compound	symmetry	case	functional	reaction energy for hydrolysis to SiH4 [eV per H₂O]
Co3Si	P63/mmc	anion: Si	r2SCAN meta-GGA	-0.79